formula	symmetry	system	functional	remark	formation energy per atom [eV atom⁻¹]
tetragonal CaIr2In2	I4/mmm	started as Fmmm	RPA@r²SCAN	doubtful: it includes the strain energy of another functional's geometry	-0.29